First-principles data

1. amorphous SiO2 with 4.1 OH groups/nm², surface O atom (bonded to H and Si, and to Hf of the adsorbate; donating an H bond to O; 0.4 Å below the adsorbate-free surface's top heavy atom; one of 2 alike) beside intact adsorbed HfI4, coverage 0.69 per nm²: HSE06 ΔSCF on r2SCAN+rVV10 geometries (remark: its lab check passed, but had no case like this; one small patch, and a learned potential made the glass; the surface is metastable, as it has a lower form) EB(O 1s) (adsorbate-free surface E_vac = 0, calibrated to one experimental line) 538.58 eV, ΔBE(O 1s) vs. the substrate peak 0.41 eV